{"compound": "Nb1 Rh4", "space_group": "I4/m", "method": "GGA-PBE", "total magnetic moment per atom [μ_B/atom]": 0.0}
{"compound": "I2 Li4 O1", "space_group": "I4/mmm", "system": "(001) face", "method": "r2SCAN+D4", "ionization potential [eV]": 6.3}